Calculated properties

- stannite copper cobalt tin selenide, (112) face, outermost layer 2.5 Se (out of 3 Se), subsurface Se, from the bulk band edges: HSE06 ionisation energy 6.26 eV